First-principles data

transition-state theory on r2SCAN+rVV10 gives tricarbonyl(trimethylenemethane)ruthenium adsorbed on a full inhibitor layer of (dimethylamino)trimethylsilane (bound by SiMe3(NMe2) + H* → SiC3H9* + C2H7N; 3.4 per nm²), less one molecule per cell, on a-TiO$_2$ (4.1 OH/nm²) (1.46 nm² cell) (remark: not checked against measurements; one patch of a glass that a learned potential made; with estimated vibrations) a Arrhenius activation energy of molecular desorption (250 °C) of 0.49 eV, a log10 of the prefactor of molecular desorption in s⁻¹ (250 °C) of 17.6, a log10 of the rate constant of molecular desorption in s⁻¹ (150 °C) of 11.7 and a log10 of the rate constant of molecular desorption in s⁻¹ (250 °C) of 12.8.